Calculated properties

SSeW [P-3m1], atomically thin sheet, 4-layer slab; LDA; hole effective mass (harmonic mean over directions): 0.718 m_0
Ba<sub>4</sub>PbS<sub>8</sub>Sn<sub>3</sub> [P1]; r2SCAN; hole effective mass (harmonic mean over directions): 0.588 m_0; enthalpy of mixing ΔH<sub>mix</sub> from the P21/c end members BaSnS<sub>2</sub> and BaPbS<sub>2</sub>: 2.408 meV atom⁻¹
HfLa<sub>2</sub>O<sub>7</sub>Zr [Imma]; revPBE (remark: doubtful); hole effective mass (harmonic mean over directions): 0.793 m_0
In2SeS [P3m1], sheet, 3 layers; PBE+D3; hole effective mass (harmonic mean over directions): 2.034 m_0
2H-S<sub>2</sub>W, atomically thin sheet, layer number N = 1; LDA (VWN); hole effective mass (harmonic mean over directions): 0.417 m_0
W2Se3Te, sheet; GLLB-SC; hole effective mass (harmonic mean over directions): 0.430 m_0
Al<sub>3</sub>As<sub>3</sub>GaSb [Pm]; r2SCAN (remark: doubtful); hole effective mass (harmonic mean over directions): 0.343 m_0
Al6PAs5 [Pm]; WC; hole effective mass (harmonic mean over directions): 0.250 m_0